{"compound": "AlAuTe2", "space_group": "Ibam", "method": "r2SCAN+rVV10", "EFG tensor eigenvalue Vzz for Au [×10²¹ V/m²]": -40.9, "Au quadrupolar asymmetry parameter ηQ": 0.10, "magnitude of the Au quadrupole coupling constant [MHz]": 541, "highest zero-field quadrupole resonance frequency of the Au nuclei [MHz]": 271}
{"compound": "skutterudite cobalt triantimonide", "system": "600 K", "method": "r2SCAN", "100 × τ_4ph⁻¹/τ_total⁻¹ for heat-carrying modes": 6, "percentage contribution of tunneling to thermal conductivity": 3}